Computed values

Sc4IrNi2 (R-3m), neutral vacant scandium site (7-fold site), 28-site supercell by DFT-r2SCAN → average outward relaxation of the first-neighbor shell around the defect 0.049 Å, displacement d_max of the most displaced host atom 0.385 Å
Pt3NiAl4 (P4/mmm), neutral vacant platinum site (8-fold site), 32-site supercell by DFT-r2SCAN → average outward relaxation of the first-neighbor shell around the defect -0.081 Å, displacement d_max of the most displaced host atom 0.141 Å
In4N3P (P3m1), neutral vacant indium site (site 2 of 4), 32-site supercell by DFT-r2SCAN (remark: doubtful: the result may have an error that comes from the set-up or the analysis) → average outward relaxation of the first-neighbor shell around the defect 0.191 Å
NiAu2Zn (P4/mmm), neutral gold antisite on the nickel site, 32-site supercell by DFT-r2SCAN → average outward relaxation of the first-neighbor shell around the defect 0.067 Å, displacement d_max of the most displaced host atom 0.079 Å
HfTiN (P3m1), neutral vacant hafnium site, 27-site supercell by DFT-r2SCAN → average outward relaxation of the first-neighbor shell around the defect 0.100 Å, displacement d_max of the most displaced host atom 0.100 Å
Ag2Zn3Al2 (C2/m), neutral zinc antisite on the silver site, 28-site supercell by DFT-r2SCAN → average outward relaxation of the first-neighbor shell around the defect -0.025 Å, displacement d_max of the most displaced host atom 0.059 Å
SnGe7Se8 (Pm), neutral Se vacancy (site 8 of 8), 32-atom cell by rVV10 → average outward relaxation of the first-neighbor shell around the defect -0.391 Å, displacement d_max of the most displaced host atom 0.443 Å
AuIn2Sn2Sb (R-3m), neutral vacant indium site, 24-site supercell by DFT-PBEsol → average outward relaxation of the first-neighbor shell around the defect -0.179 Å, displacement d_max of the most displaced host atom 0.752 Å
V3Rh5 (Amm2), neutral Rh vacancy (site 2 of 3), 32-atom cell by DFT-r2SCAN → average outward relaxation of the first-neighbor shell around the defect -0.040 Å, displacement d_max of the most displaced host atom 0.099 Å
Ni4ZnO5 (C2/m), neutral vacant oxygen site (next to 4 Ni and 2 Zn), 30-site supercell by DFT-r2SCAN (remark: not the ground state) → average outward relaxation of the first-neighbor shell around the defect -0.069 Å, displacement d_max of the most displaced host atom 0.178 Å
FeInGaO4 (Imma), neutral Ga vacancy, 28-atom cell by DFT-r2SCAN → average outward relaxation of the first-neighbor shell around the defect 0.239 Å, displacement d_max of the most displaced host atom 0.272 Å
Cd3Zn2Se4Te (Imm2), neutral vacant cadmium site (next to 2 Se and 2 Te), 30-site supercell by DFT-r2SCAN → average outward relaxation of the first-neighbor shell around the defect -0.363 Å, displacement d_max of the most displaced host atom 0.919 Å